Simulation summary

[HSE06 ΔSCF on r2SCAN+rVV10 geometries] Si(100)-(2×1), with one NH2 and one H on each dimer, and every NH2 on the same side of the row, surface Si atom (bonded to H and 2 Si, and to C of the adsorbate; 1.6 Å below the adsorbate-free surface's top heavy atom) beside reacted CO2 (inserted into a surface Si-Si bond), coverage 0.85 per nm² (remark: other products may be lower): EB(Si 2p3/2) (adsorbate-free surface E_vac = 0, calibrated to one experimental line) = 104.01 eV, EB(Si 2p3/2) − EB(substrate Si 2p3/2) = 0.65 eV
[RPBE ΔSCF on r2SCAN+rVV10 geometries] (2×2)-O/Ru(0001) (0.25 ML, hcp hollow), Si atom (in Cl3Si; bonded to 3 Cl, and to 2 Ru of the surface) of the adsorbed product of the step Si2Cl6 → SiCl3* + SiCl3* (SiCl3 = trichlorosilyl), at a coverage of 0.99/nm² (remark: its lab check passed, but had no case like this; the product may have lower forms): Si 2p3/2 BE (vs. EF, one-point calibration to experiment) = 101.57 eV
[r2SCAN ΔSCF on r2SCAN+rVV10 geometries] amorphous HfO2 bearing 6.7 fluorine atoms per square nanometer, Si atom (bonded to 4 Cl) of intact adsorbed SiCl4, at a coverage of 0.84/nm² (remark: its lab check passed, but had no case like this; one small patch, and a learned potential made the glass; the surface is metastable, as it has a lower form; at best metastable, as a reacted form is lower): EB(Si 2p3/2) (adsorbate-free surface E_vac = 0, calibrated to one experimental line) = 110.06 eV
[RPBE ΔSCF on r2SCAN+rVV10 geometries] clean Cu(100), Si atom (in Cl5Si2; bonded to 3 Cl and Si) of reacted Si2Cl6 (split into Cl5Si2 (on Cu) and Cl (on Cu)), at a coverage of 0.99/nm² (remark: its lab check passed, but had no case like this; other products may be lower): Si 2p3/2 BE (vs. EF, one-point calibration to experiment) = 102.10 eV
[PBEsol ΔSCF on r2SCAN+rVV10 geometries] amorphous SiO2 with 4.1 F per nm², surface Si atom (bonded to 4 O, and to N of the adsorbate; 1.2 Å below the adsorbate-free surface's top heavy atom) beside intact adsorbed Hf(NEtMe)4, coverage 0.69 per nm² (remark: its lab check passed, but had no case like this; one small patch, and a learned potential made the glass; the surface is metastable, as it has a lower form): EB(Si 2p3/2) (adsorbate-free surface E_vac = 0, calibrated to one experimental line) = 108.77 eV, EB(Si 2p3/2) − EB(substrate Si 2p3/2) = -0.48 eV
[PBEsol ΔSCF on r2SCAN+rVV10 geometries] clean Cu2O(111) surface, Si atom (bonded to N and 3 C) of intact adsorbed SiMe3(NMe2), at a coverage of 0.81/nm² (remark: its lab check passed, but had no case like this; another termination may be more stable; the surface is metastable, as it has a lower form): EB(Si 2p3/2) (adsorbate-free surface E_vac = 0, calibrated to one experimental line) = 106.26 eV
[PBEsol ΔSCF on r2SCAN+rVV10 geometries] clean (001) face of TiSi2 in the C54 structure, surface Si atom (bonded to Si and 2 Ti, and to O and C of the adsorbate; 0.2 Å below the adsorbate-free surface's top heavy atom) beside reacted Mo(CO)6 (split into C6MoO5 (on Si and Ti) and O (on Si and Ti)), at a coverage of 0.64/nm² (remark: its lab check passed, but had no case like this; the thin slab distorts; the surface is metastable, as it has a lower form; other products may be lower): Si 2p3/2 BE (vs. EF, one-point calibration to experiment) = 100.17 eV, EB(Si 2p3/2) − EB(substrate Si 2p3/2) = 1.01 eV
[HSE06 ΔSCF on r2SCAN+rVV10 geometries] OH-terminated MgO(111) with a bridging OH density of 13.1 nm⁻², Si atom (in SiH2; bonded to 2 H, and to 2 O of the surface) of reacted SiH2Cl2 (split into SiH2 (on O) and 2 × Cl (with no bond to the surface)), at a coverage of 1.09/nm² (remark: its lab check passed, but had no case like this; other products may be lower): EB(Si 2p3/2) (adsorbate-free surface E_vac = 0, calibrated to one experimental line) = 104.75 eV
[HSE06 ΔSCF on r2SCAN+rVV10 geometries] beta-Si3N4 (0001) (clean surface), Si atom (in Cl4Si2; bonded to Cl and Si, and to 3 N of the surface) of reacted Si2Cl6 (split into Cl4Si2 (on N and Si) and 2 × Cl (on Si)), at a coverage of 0.67/nm² (remark: its lab check passed, but had no case like this; the surface is metastable, as it has a lower form; other products may be lower): EB(Si 2p3/2) (adsorbate-free surface E_vac = 0, calibrated to one experimental line) = 108.56 eV, EB(Si 2p3/2) − EB(substrate Si 2p3/2) = 1.74 eV
[HSE06 ΔSCF on r2SCAN+rVV10 geometries] hydroxylated α-Al2O3(0001) surface with 15.3 bridging OH groups per nm², Si atom (in C2H7NSi; bonded to H and N, and to 2 O of the surface) of the adsorbed product of the step O-H* + O-SiH(NMe2)2* → (O)2SiH(NMe2)* + HNMe2 (earlier: SiH(NMe2)3 binds at O-H and loses NMe2 as HNMe2), at a coverage of 0.73/nm² (remark: its lab check passed, but had no case like this; the product may have lower forms): EB(Si 2p3/2) (adsorbate-free surface E_vac = 0, calibrated to one experimental line) = 105.64 eV
[HSE06 ΔSCF on r2SCAN+rVV10 geometries] clean hexagonal 4H-SiC(11-20), Si atom (in C2H6ClSi; bonded to 2 C and Cl, and to C of the surface) of reacted SiMe3Cl (split into C2H6ClSi (on C and Si) and CH3 (on Si)), at a coverage of 0.93/nm² (remark: its lab check passed, but had no case like this; other products may be lower): EB(Si 2p3/2) (adsorbate-free surface E_vac = 0, calibrated to one experimental line) = 107.13 eV, EB(Si 2p3/2) − EB(substrate Si 2p3/2) = 1.57 eV
[PBEsol ΔSCF on r2SCAN+rVV10 geometries] bare Pnma-NiSi(010) (shortest cell edge along b), surface Si atom (bonded to 4 Ni and Si, and to Al of the adsorbate; 0.1 Å above the adsorbate-free surface's top heavy atom) beside intact adsorbed AlHMe2, at a coverage of 0.89/nm² (remark: its lab check passed, but had no case like this; the thin slab distorts; the surface is metastable, as it has a lower form; partly dissociated, with a bond stretched by over 18%; at best metastable, as a reacted form is lower): Si 2p3/2 BE (vs. EF, one-point calibration to experiment) = 99.00 eV, EB(Si 2p3/2) − EB(substrate Si 2p3/2) = -0.77 eV
[RPBE ΔSCF on r2SCAN+rVV10 geometries] clean (100) facet of the cubic polymorph of TaN (distorted structure), Si atom (bonded to 3 H and N, and to N of the surface) of intact adsorbed SiH3(NiPr2), at a coverage of 0.65/nm² (remark: its lab check passed, but had no case like this; the thin slab distorts; the surface is metastable, as it has a lower form; the slab is probably too thin, so it may be 0.4 eV off; at best metastable, as a reacted form is lower): Si 2p3/2 BE (vs. EF, one-point calibration to experiment) = 101.68 eV
[HSE06 ΔSCF on r2SCAN+rVV10 geometries] pristine monoclinic ZrO2(-111), Si atom (bonded to 3 Cl and Si, and to O of the surface) of intact adsorbed Si2Cl6, at a coverage of 0.75/nm² (remark: its lab check passed, but had no case like this; at best metastable, as a reacted form is lower): EB(Si 2p3/2) (adsorbate-free surface E_vac = 0, calibrated to one experimental line) = 107.72 eV